{"formula": "bare monoclinic ZrO2(-111)", "case": "ordered monolayer of the sulfonic acid C8H18O3S (R-SO3H → RSO3* + H*, R = octyl, H* on a surface anion)", "xc": "BEEF-vdW on rev-vdW-DF2 geometries", "remark": "this kind of calculation missed its lab check", "coverage Γ with the lowest energy per adsorbed molecule (2.25 or 4.51) [molecules/nm²]": 2.25}
{"formula": "Cu(hfac)(vtms) adsorbed on Al-terminated θ-CuAl2(001)", "case": "hfac: hexafluoroacetylacetonate, vtms: vinyltrimethylsilane, SiC5H12", "xc": "rev-vdW-DF2", "remark": "this method missed its lab check on binding energies", "Gibbs free energy change on adsorption (harmonic) at 200 °C and 10 Pa [eV]": -1.84, "Gibbs free energy change on adsorption (harmonic) at 300 °C and 10 Pa [eV]": -1.52, "Gibbs free energy change on adsorption (harmonic) at 400 °C and 10 Pa [eV]": -1.21}
{"formula": "reaction Ti(N(CH3)2)4* → Ti(CH3NCH2)(N(CH3)2)3* + H* on Si-terminated C49-TiSi2(021) (axes a < c < b)", "xc": "rev-vdW-DF2", "remark": "this method missed its lab check", "transition-state energy relative to the adsorbed reactant [eV]": 1.01, "apparent activation energy relative to the gas-phase reactant [eV]": -0.75}
{"formula": "H-terminated Ge(110) (apart from the reaction site)", "case": "band of the antisymmetric Ge-H stretch of GeH3 bonded to Ge (2 modes per cell) at the reacting site after the step GeH4(g) → GeH3* + H* (at two bonded surface atoms (bare Ge and bare Ge)), supercell cross-section 1.4 nm²", "xc": "PBEsol", "remark": "not checked against measurements; the product may have lower forms", "surface-normal component of the infrared intensity per cell [km/mol]": 3.6}
{"formula": "single ruthenium adatom on W(110) whose surface layer is a quarter Al", "xc": "transition-state theory on r2SCAN+rVV10", "remark": "not checked against measurements; the added element's arrangement is assumed", "single-path hopping rate in the most favorable direction at 25 °C [s⁻¹]": 9.5e-09, "single-path hopping rate in the most favorable direction at 100 °C [s⁻¹]": 0.00011, "single-path hopping rate in the most favorable direction at 250 °C [s⁻¹]": 5.1, "single-path hopping rate in the most favorable direction at 400 °C [s⁻¹]": 1900}
{"formula": "Mo(NH2)(PF3)3* → Mo(NH)(PF3)3* + H* on the Mo/N-terminated β-Mo2N(001) surface", "xc": "r2SCAN+rVV10//rev-vdW-DF2", "remark": "the same calculation in rev-vdW-DF2 missed its lab check", "transition-state energy relative to the adsorbed reactant [eV]": 1.55}
{"formula": "single gas-phase pair of neutral Na and Mn atoms", "case": "spin treatment: unrestricted, state: lowest found", "xc": "scalar-relativistic r2SCAN", "number of excess majority-spin electrons at a distance of 0.15 Å": 2, "number of excess majority-spin electrons at a distance of 0.2 Å": 2, "number of excess majority-spin electrons at a distance of 0.25 Å": 2, "number of excess majority-spin electrons at a distance of 0.3 Å": 2, "number of excess majority-spin electrons at a distance of 0.35 Å": 2, "number of excess majority-spin electrons at a distance of 0.4 Å": 2}
{"formula": "Hf(NH3) adsorbed on HfN(100) exposing both Hf and N atoms", "xc": "RPBE//rev-vdW-DF2", "remark": "the same calculation in rev-vdW-DF2 missed its lab check; the program warned about an electronic state", "ΔE_f vs. Hf(s) and NH3(g) [eV]": 1.60}
{"formula": "Mo(110) slab with a PF3 adsorbate layer", "case": "cell cross-section 1.12 nm^2", "xc": "optB88-vdW//rev-vdW-DF2", "average E_ads at 6.2 adsorbates/nm², negative for exothermic adsorption [eV]": -1.26}
{"formula": "an isolated pair of neutral Cl and I atoms", "case": "lowest electronic state found, spin-unrestricted", "xc": "scalar-relativistic MP2", "remark": "unlike r2SCAN's", "number of excess majority-spin electrons at a distance of 0.9 Å": 0.00}
{"formula": "amorphous In-Ga-Zn oxide (In:Ga:Zn = 4:2:3)", "case": "Zn atom (bonded to 4 O at 1.90 to 2.05 Å), defect-free, quenched sample 1", "xc": "r2SCAN with semicore states", "remark": "such values missed their lab check; a learned potential made the glass", "⁶⁷Zn NQCC (C_Q) [MHz]": 23.2}
{"formula": "intermediate complex in the gas-phase oxidative addition reaction of Rh(CH2CHCH2)(CO)2 with H2 yielding RhH2(CH2CHCH2)(CO)2", "case": "singlet, both breaking and forming bonds present", "xc": "PW6B95-D3(BJ)//ωB97X-D3(BJ)", "remark": "not checked against measurements", "ΔH(298 K) relative to separated reactants [kJ/mol]": 53.8}
{"formula": "the gas-phase ion-pair formation e⁻ + AlMe(NMe2) → Al(NMe2)⁺ + CH3⁻ + e⁻", "xc": "ωB97M-V//ωB97X-D3(BJ)", "remark": "not checked against measurements", "E_th (thermochemical, 0 K) [eV]": 9.19}
{"formula": "non-crystalline SiO2 with 4.1 surface OH groups per square nanometer", "case": "reaction [C2F3O2]* + Mo(CO)6 → [C2F3O2]Mo(CO)5* + CO at a full inhibitor layer of CF3COOH (bound by CF3COOH + OH* → C2O2F3* + H2O; 3.4 per nm²), simulation cell cross-section 1.45 nm²", "xc": "r2SCAN+rVV10", "remark": "not checked against measurements; one patch of a glass that a learned potential made; the slab has a lower form", "reaction energy to the adsorbed products, relative to the separated reactants [eV]": 0.47, "reaction energy from the separated reactants to the separated products [eV]": 0.62}
{"formula": "Ta", "sg": "Im-3m", "case": "free-standing 0.23 nm thick (110) film, 1 atomic layer, 300 K, current along [001]", "xc": "PBEsol + non-self-consistent spin-orbit coupling on rescaled r2SCAN geometries", "remark": "not checked against measurements", "ballistic Landauer conductance per width [G₀/nm]": 6.83, "ballistic conductance normalised to cross-sectional area [×10¹⁵ S/m²]": 2.28, "(G_bal/A)/(G_bal/A)_bulk": 1.22, "σ/σ_bulk (same constant τ)": 1.31}
{"formula": "Y/P co-doped tetragonal Hf0.5Zr0.5O2 (P42/nmc) with 9.38% Y and 9.38% P on the cation sites", "case": "unstressed, disorder represented by a single Hf13Zr13Y3P3O64 quasirandom cell", "xc": "r2SCAN+rVV10", "remark": "the tetragonal cell is distorted, and is tetragonal only on average", "effective CN of Y": 7.0, "average length of bonds to Y [Å]": 2.285, "effective CN of Hf": 6.1, "average length of bonds to Hf [Å]": 2.111, "effective CN of Zr": 6.1, "average length of bonds to Zr [Å]": 2.124}
{"formula": "vacuum-separated Hf0.5Zr0.5O2 (101) slab containing 12 cation planes and constructed from the nonpolar orthorhombic structure (space group Pbcn)", "case": "indexed with a = 4.9 Å, b = 5.7 Å, c = 5.2 Å, alternating Hf/Zr layers, no adsorbates", "xc": "r2SCAN+rVV10", "remark": "not checked against measurements; the k-mesh can miss a band edge", "E_vac − E_CBM(bulk) at the surface with the higher vacuum level [eV]": 2.20, "electron affinity (EA) based on the bulk conduction band edge, on the side where the vacuum level is lower [eV]": 2.13}
{"formula": "gas-phase ion-pair formation e⁻ + InMe2(CF3) → InMe(CF3)⁺ + CH3⁻ + e⁻", "xc": "ωB97M-V//ωB97X-D3(BJ)", "remark": "not checked against measurements", "E_th (thermochemical, 0 K) [eV]": 9.48}
{"formula": "thermal ALD of Ir on Ir(211) from Ir(MeCp)(cod), then HCOOH", "case": "doses: 10 Pa for 2 s then 100 Pa for 10 s, with 5 s purges, cod: 1,5-cyclooctadiene", "xc": "a mean-field microkinetic model on optB88-vdW//rev-vdW-DF2 (worse than guessing on published processes)", "remark": "this model missed its lab check; every site acts as a step edge in the model; the precursor already loosens a ligand as it lands; the model has no sink for the precursor's carbon, so any that stays limits growth; no growth of Ir, with solid C favoured; that may be false, as this functional puts deposition too far uphill", "net Ir gain per ALD cycle at a substrate temperature of 100 °C [atoms/nm²]": 0.00, "net Ir gain per ALD cycle at a substrate temperature of 200 °C [atoms/nm²]": 0.00, "net Ir gain per ALD cycle at a substrate temperature of 300 °C [atoms/nm²]": 0.00, "net Ir gain per ALD cycle at a substrate temperature of 400 °C [atoms/nm²]": 0.00}
{"formula": "gas-phase reaction ZnMe(StBu) → ZnMe + StBu", "xc": "a collision-limit estimate on CCSD(T)//PBE0-D3(BJ)", "remark": "not checked against measurements", "maximum possible log10 k∞ at 200 °C, k∞ in s⁻¹": -20.8, "maximum possible log10 k∞ at 300 °C, k∞ in s⁻¹": -14.0, "maximum possible log10 k∞ at 400 °C, k∞ in s⁻¹": -9.2}
{"formula": "third intermediate in the aqueous cleavage of the Hf-O bond of HfF3-OSi(OH)3 (a cluster model of a silicate of Hf) by HF", "case": "3 further explicit waters, etchant at 1 mol/L, a path on which the metal first binds the new group; at this point: with the bond whole and a new group other than water on the metal", "xc": "ωB97M-V/SMD//B3LYP-D4", "Wiberg index of the scissile Hf–O bond to the leaving group": 0.34, "intrinsic atomic orbital (IAO) charge on the Hf center [e]": 1.91, "charge of the departing O atom in the intrinsic atomic orbital basis [e]": -0.86}
{"formula": "4-atom Co cluster on θ-TaN(0001) with a full layer of NH in the sites of the next N", "case": "without surface reaction", "xc": "RPBE", "remark": "the same calculation in r2SCAN+rVV10 missed its lab check; a lower flat form between the capping groups may have been missed; its magnetic state differs between methods; an idealized termination", "energy of the heaped or upright form less the flat-lying form [eV]": -2.41}
{"formula": "non-crystalline In–Ga–Zn oxide with [In]:[Ga]:[Zn] = 3:1:1", "case": "In atom (bonded to 5 O; 3.92 Å from the defect) at interstitial H (charge -1; as H on metal; nearest metals Zn at 1.7 Å, In at 1.9 Å, Zn at 2.5 Å, Ga at 3.0 Å and In at 3.1 Å)", "xc": "r2SCAN", "remark": "not checked against measurements; a learned potential made the glass; usually not the lowest form at this charge; without the cell's charged background, about 0.2 eV higher per unit of positive charge; with the core hole its sign may differ", "initial-state In 1s core-level shift (CLS) from the mean In binding energy in the defect-free film [eV]": 0.07, "defect-induced initial-state shift in the In 1s binding energy of the same atom [eV]": -0.06}
{"formula": "bare Rh(111) slab", "case": "surface Rh atom (bonded to 9 Rh, and to S of the adsorbate; 0.1 Å above the adsorbate-free surface's top heavy atom; one of 2 alike) beside reacted BuSH (split into C4H9S (on Rh) and H (on Rh)), θ = 1.01 nm⁻²", "xc": "RPBE ΔSCF on r2SCAN+rVV10 geometries", "remark": "its lab check passed, but had no case like this; other products may be lower", "Fermi-referenced Rh 3d5/2 XPS binding energy calibrated to a single measured peak [eV]": 307.02, "Rh 3d5/2 relative binding energy (substrate line set to zero) [eV]": -0.20}